Calculated properties

NaLa2TaO6 (P21/c, No. 14), uniaxial strain ε = +1% along [100]
functional: DFT-HSE06
theoretical Eg^dir: 5.849 eV

IrSbTe (P213, No. 198)
functional: DFT (LDA)
theoretical Eg^dir: 1.060 eV

LiRhO2 (R3m, No. 160)
functional: DFT-HSE06
theoretical Eg^dir: 3.187 eV

RbK2InCl4 (P2/m, No. 10)
functional: DD-RSH-CAM
theoretical Eg^dir: 6.020 eV

ordered Na0.5Rb0.5TaS2 (P-3m1, No. 164)
functional: DFT-PBEsol
theoretical Eg^dir: 1.205 eV

CsLuS2 (P63/mmc, No. 194)
functional: DD-RSH-CAM
theoretical Eg^dir: 4.544 eV

Ca4BiTe2I (I4/mmm, No. 139)
functional: DFT-r2SCAN
theoretical Eg^dir: 1.390 eV

AlNbO4 (I-4m2, No. 119), (001) plane strained biaxially by +2%, remaining dimensions unchanged
functional: M08-HX
theoretical Eg^dir: 6.404 eV

GeSiC2 (R3m), -1% uniaxial strain along [0001]
functional: GFN1-xTB (tight binding)
theoretical Eg^dir: 1.980 eV

Lu2GeMoO8 (I-4, No. 82), with the lattice vectors of La2GeMoO8
functional: DFT-r2SCAN
theoretical Eg^dir: 2.463 eV

Y2SSe2 (Immm), on the lattice of Sc2SSe2
functional: DFT-HSE06
theoretical Eg^dir: 1.702 eV

Ba2AuP (R-3m, No. 166)
functional: GW (G0W0@r2SCAN)
theoretical Eg^dir: 1.237 eV

ordered Fr3SeI0.5Br0.5 (P-6m2, No. 187), (0001) plane strained biaxially by +2%, remaining dimensions unchanged
functional: DFT-r2SCAN
theoretical Eg^dir: 1.684 eV

CaGeTe2 (Pm, No. 6)
functional: DD-PBE0
theoretical Eg^dir: 1.263 eV

SnGe4Si (Imm2, No. 44), at a pressure of 4.5 GPa
functional: DFT (LDA)
theoretical Eg^dir: 0.231 eV

ordered Mg0.25Zn0.75Se0.75Te0.25 (P3m1, No. 156)
functional: TPSSh
theoretical Eg^dir: 1.386 eV

CsRbBr2 (P4/mmm), on the lattice of CsRbCl2
functional: r2SCAN+D4
theoretical Eg^dir: 5.436 eV

2H-ZnS
functional: SCAN0
theoretical Eg^dir: 4.433 eV
experimental value: band gap = 3.91 eV (2H, 2 K, gap at Gamma)

cubic BAs (F-43m, No. 216), uniaxial strain ε = +2% along [001]
functional: DFT-HSE06
theoretical Eg^dir: 3.979 eV
experimental value: unstrained BAs (F-43m): smallest direct gap = 4.12 eV (298 K, ellipsometry)

Zn4SeTe3 (R3m)
functional: DFT-HSE06
theoretical Eg^dir: 1.631 eV

GaGeP (P3m1, No. 156), +3% shear, axes [0001] and [11-20]
functional: DFT-HSE06
theoretical Eg^dir: 1.483 eV
strain energy Es: 3.008 meV per atom
shear stress σs: 1.509 GPa

Mg3CdZn2O6 (P3m1, No. 156)
functional: DFT-HSE06
theoretical Eg^dir: 1.970 eV

Zn2OCl2 (P-3m1, No. 164)
functional: rVV10
theoretical Eg^dir: 1.743 eV

ordered Sn0.5Ge0.5O (P4mm, No. 99), (001) plane strained biaxially by -4.5%, remaining dimensions unchanged
functional: HSE12
theoretical Eg^dir: 2.717 eV